DFT results

At the r2SCAN+rVV10 level, a neutral vacant La site in orthorhombic LaGaTe2 (Cmcm) (La-rich conditions) shows an E_form of 4.7 eV.
According to r2SCAN, orthorhombic CeRhAl (Pnma) has a calculated energy band gap of 0.0 eV.
According to r2SCAN+rVV10, fcc Ca has a ρ of 1.56 g cm⁻³, an energy relative to competing phases of 0 meV atom⁻¹, a cohesive energy per atom of 2.21 eV/atom and a total density of states (TDOS) at EF of 1.24 per eV per atom. When Ca (Fm-3m) is measured, the density is 1550 kg/m³ (α fcc, 298 K) and the cohesive energy is 1.83 eV per atom.
According to r2SCAN, Cs2AgBiBr6 double perovskite has a conduction-band density of states effective mass of 0.76 m₀, a hole density-of-states effective mass of 1.10 m₀, an average effective mass of holes with the r²SCAN functional of 0.41 m₀, a minimum energy separation to the next conduction band for states near the CBM of 2.01 eV, an electron effective mass in the lightest direction of 0.30 m₀ and an electron effective mass in the heaviest direction of 0.30 m₀.
At the r2SCAN level, cubic Tl3LaO6 (Ia-3) shows an incompressibility of 108 GPa.
According to HSE06, orthorhombic Ca23BiGe4O32 (Amm2) (remark: the magnetic order is undecided) has a magnetic moment per atom of 0.0 μB per atom.
At the r2SCAN+rVV10 level, rhombohedral AgPd8Se15 (R3) shows a V/N of 20 A^3/atom.
At the r2SCAN level, triclinic Ni2Pt3 (P-1) (treated as non-magnetic) shows a ρ of 17.30 g cm⁻³, a cohesive energy per atom of 5.29 eV/atom and a total density of states (TDOS) at EF of 2.122 per eV per atom.
According to r2SCAN+rVV10, the (001) surface of Li3Sb17S27 (P1) (another cut) (remark: may be polar) has an E_surf of 0.3 J/m2.
At the r2SCAN level, half-Heusler ErAuPb(331) shows an E_surf of 1.2 J/m2.
At the r2SCAN level, α-PdBi2 shows a magnetic moment per atom of 0.0 μB per atom.
According to LDA, the (001) surface of FeIn3 (P42/mnm) (no spin) (remark: may be polar) has an E_surf of 1.3 J/m2.